First-principles data

- Ba₂Sn₂Sb₃ in P-1, no. 2, neutral antisite tin on the antimony sublattice (Sn_Sb) (site 2 of 3), relative to the pure elements, supercell of 28 atoms: PET-OMAD-S (machine-learned potential) defect formation enthalpy ΔH_f 0.10 eV